Simulation summary

| Compound | Space group | System | Theory | E_form [eV atom⁻¹] | experimental value |
|---|---|---|---|---|---|
| Cr2BeB6 | No. 191 | ISPIN = 1 | r²SCAN | -0.12 | - |
| BaMg2Sn2 | No. 129 | - | r²SCAN | -0.57 | - |
| ZrCoAs | No. 160 | - | r²SCAN | -0.80 | - |
| K5AlO4 | No. 59 | ISPIN = 1 | r²SCAN | -1.83 | - |
| Rb2NiAuF6 | No. 123 | - | r2SCAN+U | -2.22 | - |
| Lu4CuFe3O12 | No. 2 | - | r2SCAN+U | -2.71 | - |
| Li3Co2RuO6 | No. 12 | - | r²SCAN | -1.61 | - |
| Cs2MoICl5 | No. 12 | - | r2SCAN+U+rVV10 | -1.60 | - |
| NH4Cl | P4/nmm | - | GGA-PBE | -0.62 | NH4Cl (sal ammoniac, Pm-3m): formation enthalpy = -75.15 kcal/mol |
| LiCrV2O4 | P2/c | - | r2SCAN+U | -2.25 | - |
| PbZnF6 | No. 148 | - | r2SCAN+rVV10 | -2.32 | - |
| Sm2MnFeO6 | P21/c | - | r²SCAN | -2.88 | - |
| Cu3Ti3I14 | No. 1 | - | r2SCAN+rVV10 | -0.63 | - |
| Ba7O4I6 | No. 12 | - | r2SCAN+rVV10 | -2.40 | - |
| Ba2YReO6 | No. 225 | - | r²SCAN | -2.93 | - |
| Rb2LiGaF6 | No. 164 | - | r²SCAN | -3.07 | - |